| compound | case | functional | remark | thermochemical reaction threshold ΔE(0 K) [eV] |
|---|---|---|---|---|
| loss of neutral NH2 on electron ionization of gas-phase V(NH2) to leave V⁺ and 2 free electrons | - | PBE0-D3(BJ)//ωB97X-D3(BJ) | not checked against measurements | 10.15 |
| the gas-phase dissociative electron attachment e⁻ + BCl(NEtMe) → BCl + NEtMe⁻ | - | CCSD(T)//ωB97X-D3(BJ) | not checked against measurements | 2.92 |
| gas-phase dissociative electron attachment e⁻ + ZnMe(SiMe3) → Zn(SiMe3) + CH3⁻ | - | ωB97M-V//ωB97X-D3(BJ) | not checked against measurements | 2.96 |
| the gas-phase dissociative electron attachment e⁻ + HfCl3(OMe) → HfCl3⁻ + OCH3 | - | PBE0-D3(BJ)//ωB97X-D3(BJ) | not checked against measurements | 3.98 |
| the gas-phase dissociative electron attachment e⁻ + TaClBr2 → TaClBr⁻ + Br | - | r2SCAN-D4//ωB97X-D3(BJ) | not checked against measurements; a ground state's spin is unsure | 2.93 |
| Fe⁻ formation from gaseous Fe(C6H6) by electron attachment with loss of neutral C6H6 | - | ωB97M-V//ωB97X-D3(BJ) | not checked against measurements; unsure, as CCSD(T) disagrees; spin-contaminated | 0.18 |
| gas-phase dissociative ionization e⁻ + GaMe3(NHMe2) → GaMe3⁺ + HNMe2 + 2 e⁻ | - | PBE0-D3(BJ)//ωB97X-D3(BJ) | not checked against measurements | 9.28 |
| gas-phase dissociative ionization e⁻ + AlH2(OEt) → AlH2⁺ + OEt + 2 e⁻ | - | B2GP-PLYP-D3(BJ)//ωB97X-D3(BJ) | not checked against measurements; a structure keeps a stray imaginary mode | 12.02 |
| gas-phase ion-pair formation e⁻ + SiH2(OiPr) → SiH(OiPr)⁺ + H⁻ + e⁻ | - | CCSD(T)//ωB97X-D3(BJ) | not checked against measurements | 9.81 |
| gas-phase dissociative ionization e⁻ + SiCl2(OiPr) → SiCl2 + OiPr⁺ (rearranged) + 2 e⁻ | - | ωB97M-V//ωB97X-D3(BJ) | not checked against measurements | 8.51 |
| the gas-phase dissociative electron attachment e⁻ + SiH2(OiPr) → SiH(OiPr)⁻ + H | - | CCSD(T)//ωB97X-D3(BJ) | not checked against measurements | 1.91 |
| dissociative ionization of gas-phase GaFBr2 by electron impact to give GaFBr⁺ + Br + 2e⁻ | - | ωB97M-V//ωB97X-D3(BJ) | not checked against measurements | 11.85 |
| the gas-phase dissociative ionization e⁻ + C2H → C2 + H⁺ + 2 e⁻ | parent molecule: ethynyl radical | PBE0-D3(BJ)//ωB97X-D3(BJ) | not checked against measurements | 18.58 |
| gas-phase dissociative ionization e⁻ + InMe(NEtMe) → In(NEtMe) + CH3⁺ + 2 e⁻ | - | B2GP-PLYP-D3(BJ)//ωB97X-D3(BJ) | not checked against measurements | 10.44 |
| gas-phase dissociative ionization e⁻ + Ge(SiMe3)Cl3 → GeCl3 + SiMe3⁺ + 2 e⁻ | - | B2GP-PLYP-D3(BJ)//ωB97X-D3(BJ) | not checked against measurements | 9.64 |
| gas-phase DEA channel V(OH)2 + e⁻ → V(OH) + OH⁻ | - | ωB97M-V//ωB97X-D3(BJ) | not checked against measurements | 3.43 |